- Al impurity at the Σ9 (114)[1-10] symmetric tilt grain boundary in face-centered cubic Ir, one solute atom per 1.25 nm²: RPBE (remark: the same calculation in r2SCAN missed its lab check) segregation energy at the most stable site, relative to a substitutional site in bulk Ir (negative = favorable segregation) -0.36 eV